Calculated properties

When randomly distributed substitutional Pd on Cu sites in Cu (space group Fm3̄m) (25.0 per 100 lattice sites, atoms at rest, averaged over directions) is calculated with r2SCAN + Kubo-Greenwood on PBEsol geometries, the ρ_res is 12.4 μΩ·cm and the concentration-normalised residual resistivity of the defects is 0.50 μΩ cm per % of sites.